Simulation summary

Calculations on SnIn2Ti (space group Pbam, no. 55) with PET-OMat, harmonic, on a structure that the potential relaxed and DFT didn't yield a wavenumber of the lowest-lying q = 0 optical phonon computed with an ML potential (negative for an unstable mode) of 17 1/cm, a MLIP highest zone-center phonon frequency without the non-analytical correction of 229 1/cm, a lowest cell-doubling zone-boundary phonon frequency (MLIP, imaginary modes shown as negative) of 9 1/cm, a frequency of the most unstable phonon mode with a machine-learned interatomic potential (negative, or 0 if all modes are stable) of 0 1/cm, an upper limit of the phonon spectrum predicted by an ML potential of 253 1/cm and an average vibrational frequency calculated with a machine-learned force field of 119 1/cm.
With PET-MAD, harmonic, on a structure that the potential relaxed and DFT didn't, we obtain for Rh5AuC4 (space group P3) a wavenumber of the lowest-lying q = 0 optical phonon computed with an ML potential (negative for an unstable mode) of -24 1/cm, a MLIP highest zone-center phonon frequency without the non-analytical correction of 1688 1/cm, a lowest cell-doubling zone-boundary phonon frequency (MLIP, imaginary modes shown as negative) of -24 1/cm and an upper limit of the phonon spectrum predicted by an ML potential of 2070 1/cm.
With PET-OMat, harmonic, on a structure that the potential relaxed and DFT didn't, we obtain for Al2Ag3La3 (space group Pmm2, no. 25) a wavenumber of the lowest-lying q = 0 optical phonon computed with an ML potential (negative for an unstable mode) of 12 1/cm, a MLIP highest zone-center phonon frequency without the non-analytical correction of 258 1/cm, a lowest cell-doubling zone-boundary phonon frequency (MLIP, imaginary modes shown as negative) of -13 1/cm, a frequency of the most unstable phonon mode with a machine-learned interatomic potential (negative, or 0 if all modes are stable) of -13 1/cm and an upper limit of the phonon spectrum predicted by an ML potential of 263 1/cm.
With PET-MAD, harmonic, on a structure that the potential relaxed and DFT didn't, we obtain for CoSrO2F (space group P21, no. 4) a wavenumber of the lowest-lying q = 0 optical phonon computed with an ML potential (negative for an unstable mode) of 43 1/cm, a MLIP highest zone-center phonon frequency without the non-analytical correction of 652 1/cm, a lowest cell-doubling zone-boundary phonon frequency (MLIP, imaginary modes shown as negative) of -23 1/cm, a frequency of the most unstable phonon mode with a machine-learned interatomic potential (negative, or 0 if all modes are stable) of -23 1/cm and an upper limit of the phonon spectrum predicted by an ML potential of 671 1/cm.
Calculations on ordered Hg0.4Zn0.6O (space group Pc, no. 7) with PET-MAD, harmonic, on a structure that the potential relaxed and DFT didn't yield a wavenumber of the lowest-lying q = 0 optical phonon computed with an ML potential (negative for an unstable mode) of 9 1/cm, a MLIP highest zone-center phonon frequency without the non-analytical correction of 636 1/cm, a lowest cell-doubling zone-boundary phonon frequency (MLIP, imaginary modes shown as negative) of 4 1/cm, a frequency of the most unstable phonon mode with a machine-learned interatomic potential (negative, or 0 if all modes are stable) of 0 1/cm, an upper limit of the phonon spectrum predicted by an ML potential of 636 1/cm and an average vibrational frequency calculated with a machine-learned force field of 280 1/cm.
With PET-MAD, harmonic, on a structure that the potential relaxed and DFT didn't, we obtain for CoCu2Se3 (space group P63/mmc, no. 194) a wavenumber of the lowest-lying q = 0 optical phonon computed with an ML potential (negative for an unstable mode) of 34 1/cm, a MLIP highest zone-center phonon frequency without the non-analytical correction of 290 1/cm, a lowest cell-doubling zone-boundary phonon frequency (MLIP, imaginary modes shown as negative) of 19 1/cm, a frequency of the most unstable phonon mode with a machine-learned interatomic potential (negative, or 0 if all modes are stable) of 0 1/cm, an upper limit of the phonon spectrum predicted by an ML potential of 290 1/cm and an average vibrational frequency calculated with a machine-learned force field of 170 1/cm.
Calculations on Rh2NiSb3 (space group P63/mmc, no. 194) with PET-MAD, harmonic, on a structure that the potential relaxed and DFT didn't yield a wavenumber of the lowest-lying q = 0 optical phonon computed with an ML potential (negative for an unstable mode) of 46 1/cm, a MLIP highest zone-center phonon frequency without the non-analytical correction of 237 1/cm, a lowest cell-doubling zone-boundary phonon frequency (MLIP, imaginary modes shown as negative) of 26 1/cm, a frequency of the most unstable phonon mode with a machine-learned interatomic potential (negative, or 0 if all modes are stable) of 0 1/cm, an upper limit of the phonon spectrum predicted by an ML potential of 243 1/cm and an average vibrational frequency calculated with a machine-learned force field of 137 1/cm.
Calculations on AuMnSi2 (space group P4/nmm, no. 129) with PET-OMat, harmonic, on a structure that the potential relaxed and DFT didn't yield a wavenumber of the lowest-lying q = 0 optical phonon computed with an ML potential (negative for an unstable mode) of 7 1/cm, a MLIP highest zone-center phonon frequency without the non-analytical correction of 485 1/cm, a lowest cell-doubling zone-boundary phonon frequency (MLIP, imaginary modes shown as negative) of -127 1/cm, a frequency of the most unstable phonon mode with a machine-learned interatomic potential (negative, or 0 if all modes are stable) of -127 1/cm and an upper limit of the phonon spectrum predicted by an ML potential of 485 1/cm.
Calculations on WZrNiN4 (space group P2/c, no. 13) with PET-MAD, harmonic, on a structure that the potential relaxed and DFT didn't yield a wavenumber of the lowest-lying q = 0 optical phonon computed with an ML potential (negative for an unstable mode) of 49 1/cm, a MLIP highest zone-center phonon frequency without the non-analytical correction of 870 1/cm, a lowest cell-doubling zone-boundary phonon frequency (MLIP, imaginary modes shown as negative) of -30 1/cm, a frequency of the most unstable phonon mode with a machine-learned interatomic potential (negative, or 0 if all modes are stable) of -30 1/cm and an upper limit of the phonon spectrum predicted by an ML potential of 871 1/cm.
Calculations on Ru2SrS5 (space group Cmc21, no. 36) with PET-MAD, harmonic, on a structure that the potential relaxed and DFT didn't yield a wavenumber of the lowest-lying q = 0 optical phonon computed with an ML potential (negative for an unstable mode) of 17 1/cm, a MLIP highest zone-center phonon frequency without the non-analytical correction of 418 1/cm, a lowest cell-doubling zone-boundary phonon frequency (MLIP, imaginary modes shown as negative) of 7 1/cm, a frequency of the most unstable phonon mode with a machine-learned interatomic potential (negative, or 0 if all modes are stable) of 0 1/cm, an upper limit of the phonon spectrum predicted by an ML potential of 419 1/cm and an average vibrational frequency calculated with a machine-learned force field of 247 1/cm.
Calculations on TiGa2BaO6 (space group R3m, no. 160) with PET-MAD, harmonic, on a structure that the potential relaxed and DFT didn't yield a wavenumber of the lowest-lying q = 0 optical phonon computed with an ML potential (negative for an unstable mode) of 27 1/cm, a MLIP highest zone-center phonon frequency without the non-analytical correction of 798 1/cm, a lowest cell-doubling zone-boundary phonon frequency (MLIP, imaginary modes shown as negative) of 14 1/cm, a frequency of the most unstable phonon mode with a machine-learned interatomic potential (negative, or 0 if all modes are stable) of 0 1/cm, an upper limit of the phonon spectrum predicted by an ML potential of 798 1/cm and an average vibrational frequency calculated with a machine-learned force field of 348 1/cm.
With PET-MAD, harmonic, on a structure that the potential relaxed and DFT didn't, we obtain for Ga5Ge2 (space group C2/m, no. 12) a wavenumber of the lowest-lying q = 0 optical phonon computed with an ML potential (negative for an unstable mode) of 40 1/cm, a MLIP highest zone-center phonon frequency without the non-analytical correction of 303 1/cm, a lowest cell-doubling zone-boundary phonon frequency (MLIP, imaginary modes shown as negative) of 33 1/cm, a frequency of the most unstable phonon mode with a machine-learned interatomic potential (negative, or 0 if all modes are stable) of 0 1/cm, an upper limit of the phonon spectrum predicted by an ML potential of 307 1/cm and an average vibrational frequency calculated with a machine-learned force field of 157 1/cm.
With PET-MAD, harmonic, on a structure that the potential relaxed and DFT didn't, we obtain for Ni3Ba3As4 (space group C2/m, no. 12) a wavenumber of the lowest-lying q = 0 optical phonon computed with an ML potential (negative for an unstable mode) of 41 1/cm, a MLIP highest zone-center phonon frequency without the non-analytical correction of 264 1/cm, a lowest cell-doubling zone-boundary phonon frequency (MLIP, imaginary modes shown as negative) of 12 1/cm, a frequency of the most unstable phonon mode with a machine-learned interatomic potential (negative, or 0 if all modes are stable) of 0 1/cm, an upper limit of the phonon spectrum predicted by an ML potential of 266 1/cm and an average vibrational frequency calculated with a machine-learned force field of 129 1/cm.
Calculations on Cu2KCl4F (space group P-1, no. 2) with PET-OMat, harmonic, on a structure that the potential relaxed and DFT didn't yield a wavenumber of the lowest-lying q = 0 optical phonon computed with an ML potential (negative for an unstable mode) of 32 1/cm, a MLIP highest zone-center phonon frequency without the non-analytical correction of 449 1/cm, a lowest cell-doubling zone-boundary phonon frequency (MLIP, imaginary modes shown as negative) of 13 1/cm, a frequency of the most unstable phonon mode with a machine-learned interatomic potential (negative, or 0 if all modes are stable) of 0 1/cm, an upper limit of the phonon spectrum predicted by an ML potential of 449 1/cm and an average vibrational frequency calculated with a machine-learned force field of 161 1/cm.
Calculations on RuPoBr6 (space group P-31c, no. 163) with PET-MAD, harmonic, on a structure that the potential relaxed and DFT didn't yield a wavenumber of the lowest-lying q = 0 optical phonon computed with an ML potential (negative for an unstable mode) of 14 1/cm, a MLIP highest zone-center phonon frequency without the non-analytical correction of 208 1/cm, a lowest cell-doubling zone-boundary phonon frequency (MLIP, imaginary modes shown as negative) of 10 1/cm, a frequency of the most unstable phonon mode with a machine-learned interatomic potential (negative, or 0 if all modes are stable) of 0 1/cm, an upper limit of the phonon spectrum predicted by an ML potential of 212 1/cm and an average vibrational frequency calculated with a machine-learned force field of 112 1/cm.
With PET-MAD, harmonic, on a structure that the potential relaxed and DFT didn't, we obtain for Li3O (space group Pmmn, no. 59) a wavenumber of the lowest-lying q = 0 optical phonon computed with an ML potential (negative for an unstable mode) of 4 1/cm, a MLIP highest zone-center phonon frequency without the non-analytical correction of 772 1/cm, a lowest cell-doubling zone-boundary phonon frequency (MLIP, imaginary modes shown as negative) of 2 1/cm, a frequency of the most unstable phonon mode with a machine-learned interatomic potential (negative, or 0 if all modes are stable) of 0 1/cm, an upper limit of the phonon spectrum predicted by an ML potential of 818 1/cm and an average vibrational frequency calculated with a machine-learned force field of 402 1/cm.
Calculations on Bi2YNa2Cs (space group Pbcm, no. 57) with PET-MAD, harmonic, on a structure that the potential relaxed and DFT didn't yield a wavenumber of the lowest-lying q = 0 optical phonon computed with an ML potential (negative for an unstable mode) of 21 1/cm, a MLIP highest zone-center phonon frequency without the non-analytical correction of 193 1/cm, a lowest cell-doubling zone-boundary phonon frequency (MLIP, imaginary modes shown as negative) of 11 1/cm, a frequency of the most unstable phonon mode with a machine-learned interatomic potential (negative, or 0 if all modes are stable) of 0 1/cm, an upper limit of the phonon spectrum predicted by an ML potential of 193 1/cm and an average vibrational frequency calculated with a machine-learned force field of 97 1/cm.
With PET-MAD, harmonic, on a structure that the potential relaxed and DFT didn't, we obtain for SrInAlO4 (space group Pnma) a wavenumber of the lowest-lying q = 0 optical phonon computed with an ML potential (negative for an unstable mode) of 56 1/cm, a MLIP highest zone-center phonon frequency without the non-analytical correction of 780 1/cm, a lowest cell-doubling zone-boundary phonon frequency (MLIP, imaginary modes shown as negative) of 38 1/cm, a frequency of the most unstable phonon mode with a machine-learned interatomic potential (negative, or 0 if all modes are stable) of 0 1/cm, an upper limit of the phonon spectrum predicted by an ML potential of 831 1/cm and an average vibrational frequency calculated with a machine-learned force field of 362 1/cm.
Calculations on PtZn3O5 (space group Pmn21, no. 31) with PET-MAD, harmonic, on a structure that the potential relaxed and DFT didn't yield a wavenumber of the lowest-lying q = 0 optical phonon computed with an ML potential (negative for an unstable mode) of 33 1/cm, a MLIP highest zone-center phonon frequency without the non-analytical correction of 663 1/cm, a lowest cell-doubling zone-boundary phonon frequency (MLIP, imaginary modes shown as negative) of 16 1/cm, a frequency of the most unstable phonon mode with a machine-learned interatomic potential (negative, or 0 if all modes are stable) of 0 1/cm, an upper limit of the phonon spectrum predicted by an ML potential of 675 1/cm and an average vibrational frequency calculated with a machine-learned force field of 344 1/cm.
Calculations on ZnGeF4 (space group Pnma, no. 62) with PET-MAD, harmonic, on a structure that the potential relaxed and DFT didn't yield a wavenumber of the lowest-lying q = 0 optical phonon computed with an ML potential (negative for an unstable mode) of 26 1/cm, a MLIP highest zone-center phonon frequency without the non-analytical correction of 553 1/cm, a lowest cell-doubling zone-boundary phonon frequency (MLIP, imaginary modes shown as negative) of 20 1/cm and an upper limit of the phonon spectrum predicted by an ML potential of 563 1/cm.
Calculations on MoMgF8 (space group P-3, no. 147) with PET-MAD, harmonic, on a structure that the potential relaxed and DFT didn't yield a wavenumber of the lowest-lying q = 0 optical phonon computed with an ML potential (negative for an unstable mode) of 7 1/cm, a MLIP highest zone-center phonon frequency without the non-analytical correction of 756 1/cm, a lowest cell-doubling zone-boundary phonon frequency (MLIP, imaginary modes shown as negative) of 5 1/cm and an upper limit of the phonon spectrum predicted by an ML potential of 756 1/cm.
With PET-MAD, harmonic, on a structure that the potential relaxed and DFT didn't, we obtain for AlCd4PTe4 (space group P21, no. 4) a wavenumber of the lowest-lying q = 0 optical phonon computed with an ML potential (negative for an unstable mode) of 11 1/cm, a MLIP highest zone-center phonon frequency without the non-analytical correction of 456 1/cm, a lowest cell-doubling zone-boundary phonon frequency (MLIP, imaginary modes shown as negative) of 5 1/cm, a frequency of the most unstable phonon mode with a machine-learned interatomic potential (negative, or 0 if all modes are stable) of 0 1/cm, an upper limit of the phonon spectrum predicted by an ML potential of 470 1/cm and an average vibrational frequency calculated with a machine-learned force field of 137 1/cm.
Calculations on ZrBi2O5 (space group P21/c, no. 14) with PET-MAD, harmonic, on a structure that the potential relaxed and DFT didn't yield a wavenumber of the lowest-lying q = 0 optical phonon computed with an ML potential (negative for an unstable mode) of -17 1/cm, a MLIP highest zone-center phonon frequency without the non-analytical correction of 762 1/cm, a lowest cell-doubling zone-boundary phonon frequency (MLIP, imaginary modes shown as negative) of -27 1/cm, a frequency of the most unstable phonon mode with a machine-learned interatomic potential (negative, or 0 if all modes are stable) of -27 1/cm and an upper limit of the phonon spectrum predicted by an ML potential of 785 1/cm.
Calculations on HfNiY3N5 (space group P21/c, no. 14) with PET-MAD, harmonic, on a structure that the potential relaxed and DFT didn't yield a wavenumber of the lowest-lying q = 0 optical phonon computed with an ML potential (negative for an unstable mode) of 102 1/cm, a MLIP highest zone-center phonon frequency without the non-analytical correction of 696 1/cm, a lowest cell-doubling zone-boundary phonon frequency (MLIP, imaginary modes shown as negative) of 64 1/cm, a frequency of the most unstable phonon mode with a machine-learned interatomic potential (negative, or 0 if all modes are stable) of 0 1/cm, an upper limit of the phonon spectrum predicted by an ML potential of 702 1/cm and an average vibrational frequency calculated with a machine-learned force field of 333 1/cm.